Computed values

[HSE06 hybrid DFT] baddeleyite (zirconium(IV) oxide), F_O-Hf_Zr, charge 0, spin 1/2, on the O site with 3 Zr at a mean 2.09 Å, about C1 symmetry, nucleus: Zr with 7 O at 2.07 to 2.26 Å, 3.39 Å from the atom with the most spin (remark: not checked against measurements): quadrupole coupling eQVzz/h of ⁹¹Zr = -27.0 MHz, field-gradient asymmetry η = 0.76
[DD-PBE0 on HSE06 geometries] ordered Hf0.5Zr0.5O2 (Pc), La_Hf-N_O, polar orthorhombic phase, Hf and Zr in alternate (001) planes, charge +1, spin 1/2, on the O site with 2 Hf and 2 Zr at a mean 2.19 Å, about C1 symmetry, nucleus: Zr with 7 O at 2.00 to 2.38 Å and 1 N at 2.15 Å, 2.15 Å from the atom with the most spin (remark: this charge is never the stable one): quadrupole coupling eQVzz/h of ⁹¹Zr = 50.6 MHz, net spin on the atom (in its Voronoi cell) = -0.005 electrons
[HSE06 hybrid DFT] monoclinic hafnium(IV) oxide (P21/c), C_O-Zr_Hf, charge -1, spin 1/2, on the O site with 4 Hf at a mean 2.20 Å, about C1 symmetry, nucleus: Zr with 6 O at 2.06 to 2.30 Å and 1 C at 2.18 Å, part of the defect, 2.18 Å from the atom with the most spin (remark: this charge is never the stable one): quadrupole coupling eQVzz/h of ⁹¹Zr = -24.6 MHz, field-gradient asymmetry η = 0.80, net spin on the atom (in its Voronoi cell) = 0.029 electrons, net s spin on the atom (in its PAW sphere) = 0.006 electrons, net p spin on the atom (in its PAW sphere) = 0.004 electrons, net d spin on the atom (in its PAW sphere) = 0.013 electrons
[DD-PBE0 on HSE06 geometries] C (Fd-3m), Zr on C's site, charge -1, spin 1/2, about D2d symmetry, nucleus: Zr with 12 C at 1.93 to 2.60 Å, part of the defect and with the most spin (remark: not checked against measurements): quadrupole coupling eQVzz/h of ⁹¹Zr = -20.8 MHz